[DFT-r2SCAN] Ba2CdAs2 (Ibam): density = 5.42 g/cm³, energy above competing phases = 37 meV/atom, cohesive energy = 3.30 eV/atom
[r2SCAN+rVV10] PbBaO2 (Pbcm): density = 7.41 g/cm³, energy above competing phases = -38 meV/atom, cohesive energy = 4.89 eV/atom
[r2SCAN+rVV10] beta-FeSe (P4/nmm): density = 5.33 g/cm³, cohesive energy = 4.20 eV/atom; vs experimental value: density 6.7 g/cm³ (300 K), cohesive energy 707 kJ/mol (heats of formation)
[DFT-r2SCAN] Pr2SiO4CN2 (P-1): density = 5.05 g/cm³, energy above competing phases = -27 meV/atom
[r2SCAN+rVV10] TiLa2SeS4 (Pnma): density = 5.13 g/cm³, cohesive energy = 5.65 eV/atom
[DFT-r2SCAN] Ti4CN6 (Immm): density = 3.83 g/cm³, energy above competing phases = 72 meV/atom, cohesive energy = 6.35 eV/atom, states at Fermi level = 0.33 per eV per atom
[DFT-r2SCAN] Li2Ca2Ta3O10 (I4/mmm): density = 6.48 g/cm³, energy above competing phases = 53 meV/atom, cohesive energy = 6.54 eV/atom, states at Fermi level = 0.15 per eV per atom
[DFT-r2SCAN] Bi7CdO6Cl11 (P-1): density = 6.14 g/cm³, energy above competing phases = 44 meV/atom, cohesive energy = 3.26 eV/atom
[r2SCAN+rVV10] Hg3MoO6 (C2): density = 8.67 g/cm³, cohesive energy = 3.61 eV/atom
[r2SCAN+rVV10] Pb2LiF5 (Cmc2_1): density = 7.25 g/cm³, energy above competing phases = 41 meV/atom, cohesive energy = 4.24 eV/atom
[DFT-r2SCAN] CaTeO4 (P2/c): density = 4.88 g/cm³, cohesive energy = 4.55 eV/atom
[DFT-PBE] Au3Ca2Ba (Cmcm): density = 7.72 g/cm³, energy above competing phases = 38 meV/atom, cohesive energy = 3.23 eV/atom, states at Fermi level = 0.47 per eV per atom
[r2SCAN+rVV10] BiZr3H5 (P4/nmm), nonmagnetic calculation: density = 7.35 g/cm³, cohesive energy = 4.15 eV/atom, states at Fermi level = 0.183 per eV per atom
[r2SCAN+rVV10] Tl3AsS4 (Pnma): density = 6.23 g/cm³, energy above competing phases = -29 meV/atom, cohesive energy = 3.18 eV/atom; vs experimental value: density 6.2 g/cm³
[DFT-r2SCAN] GeVSe (P4/nmm): density = 6.68 g/cm³, cohesive energy = 4.10 eV/atom, states at Fermi level = 0.161 per eV per atom
[r2SCAN+rVV10] Rh3AcB (Pm-3m): density = 11.38 g/cm³, energy above competing phases = -26 meV/atom, cohesive energy = 6.17 eV/atom, states at Fermi level = 0.54 per eV per atom